r²SCAN run on interstitial O in amorphous InGaZnO4 of low density (5.24 g/cm³), at a site where it rests at charge 0 as a peroxide ion, with O bonded to Ga at 1.93 Å, Zn at 2.25 Å, In at 2.48 Å, and O bonded to Zn at 2.11 Å, In at 2.15 Å, Zn at 2.38 Å (remark: a learned potential made the glass; not checked against measurements, and a related check on crystals missed; one site in one model; includes a lasting rearrangement of the glass) finished: transition level above valence band (0/-2) = 0.44 eV
r²SCAN run on corundum (aluminum(III) oxide), Ga_Al–V_O, spin-polarized, total moment 0 μB at charge state +2 and 1 μB at charge state +1, not the lowest-energy structure but a metastable one at charge state +2 (remark: one charge is never the lowest (negative U); this method missed its lab check) finished: transition level above valence band (+2/+1) = 2.32 eV, transition level below conduction band (+2/+1) = 4.83 eV